[r2SCAN on r2SCAN+rVV10 geometries] amorphous HfO2 with 6.7 OH per nm², surface O atom (bonded to H and Hf, and to Al of the adsorbate; donating an H bond to O; 1.3 Å below the adsorbate-free surface's top heavy atom) beside intact adsorbed AlEt3, coverage 0.84 per nm² (remark: one small patch, and a learned potential made the glass): Bader charge of O (ground state) = -1.43 e, Bader charge of O (with the core hole, counting its charge) = -0.88 e